First-principles data

PBEsol on HSE06 geometries gives a defect pair of a substitutional La impurity at the Zr site and a substitutional Y impurity at the Hf site in ordered Hf0.5Zr0.5O2 [Pc] (polar orthorhombic phase, Hf and Zr in alternate (001) planes, charge -1, spin 1/2, about C1 symmetry, nucleus: O with 1 Zr at 2.10 Å, 2 Hf at 2.12 to 2.28 Å and 1 La at 2.45 Å, 4.7 Å from the atom with the most spin) (remark: this charge is never the stable one) a ¹⁷O A_iso of -2.12 MHz, a uniaxial hyperfine constant b of the oxygen-17 nucleus (A∥ = a + 2b) of -4.73 MHz, a C_Q(¹⁷O) of -1.33 MHz and a Voronoi spin population of the atom of 0.030 electrons.